DFT results

| Formula | Theory | Remark | d(Ti_ads–Si_surf), shortest [Å] | d_min(Ti_ads-Ti_surf) [Å] | d(C_ads–Ti_surf), shortest [Å] | d(H_ads–Ti_surf), shortest [Å] | Longest titanium-carbon bond length in the adsorbate [Å] | d_max(C-C) within the adsorbate [Å] |
|---|---|---|---|---|---|---|---|---|
| TiCp2 adsorbed on Si-terminated TiSi(210) (axes b < c < a) | rev-vdW-DF2 | the surface itself rearranges | 2.48 | 2.97 | 2.35 | 2.11 | 2.56 | 1.44 |